Simulation summary

PuNi3-type Ir₃Y, DFT-r2SCAN optimised crystal structure / LAK + Boltzmann transport with a constant mean free path (remark: not checked against measurements) / transverse orbital magnetoresistance Δρ/ρ (averaged over three axes, with field times mean free path at 100 T nm) 3.2 % / transverse orbital magnetoresistance Δρ/ρ (averaged over three axes, with field times mean free path at 1000 T nm) 70 % / longitudinal orbital magnetoresistance Δρ/ρ (averaged over three axes, with field times mean free path at 100 T nm) 1.6 % / longitudinal orbital magnetoresistance Δρ/ρ (averaged over three axes, with field times mean free path at 1000 T nm) 24 %
LaNiSi₂ (Cmcm), structure optimized with r2SCAN, axes chosen so that b > a > c / PBEsol + Boltzmann transport with a constant mean free path (remark: not checked against measurements) / transverse orbital magnetoresistance Δρ/ρ (averaged over three axes, with field times mean free path at 100 T nm) 2.1 % / transverse orbital magnetoresistance Δρ/ρ (averaged over three axes, with field times mean free path at 1000 T nm) 46 % / longitudinal orbital magnetoresistance Δρ/ρ (averaged over three axes, with field times mean free path at 100 T nm) 0.94 % / longitudinal orbital magnetoresistance Δρ/ρ (averaged over three axes, with field times mean free path at 1000 T nm) 17 %